DFT results

When Bi substituting for Sn (site 1 of 2) in SnGe4 (Cm) (1 in 6) is calculated with DFT (LDA), the density of electronic states g(E) within roughly 0.4 eV on either side of the Fermi level is 0.170 states/eV per atom.
When Gaᵢ[0] in tetragonal Ag₃GaSr (I4mm) (25-atom supercell) is calculated with hybrid DFT (HSE06), the density of electronic states g(E) within roughly 0.4 eV on either side of the Fermi level is 0.348 states/eV per atom.
We ran hybrid DFT (HSE06) on Bi_Te (site 5 of 6) in orthorhombic ordered Cd₀.₃₇₅Zn₀.₆₂₅Te (Pmm2) (1 of 16 replaced) and found that its calculated gap between the highest occupied and lowest unoccupied levels is 0.000 eV.
We ran hybrid DFT (HSE06) on orthorhombic Ni₇PdPt₈ (Fmmm) (small pair separation) (remark: doubtful: it includes the strain energy of another functional's geometry) and found that its E(pair) − E(isolated defects) is -0.005 eV.
When the (100) surface of RhNiP (P4/nmm) (3.5 Å film) is calculated with DFT (r2SCAN), the specific surface energy is 1.75 J m⁻².
When Na_Mg in rhombohedral F₆MgPd (R3̄) (1 of 4 replaced) is calculated with DFT (LDA), the net magnetic moment of the simulation cell (spin only) is 0.961 Bohr magnetons and the maximum local spin moment is 0.125 Bohr magnetons.
When orthorhombic CuGdO₃ (Pnma) is calculated with HISS, the maximum local spin moment is 6.939 Bohr magnetons.
When Zr_Pr in tetragonal PrRuSi (P4/nmm) (1 of 8 replaced) is calculated with DFT-PBEsol, the lattice parameter along the a axis is 4.141 angstrom, the cell length c is 6.658 angstrom, the ⟨dNN⟩ (dopant site, 10-fold coordination) is 2.985 angstrom and the relative change in volume per atom is -1.881 %.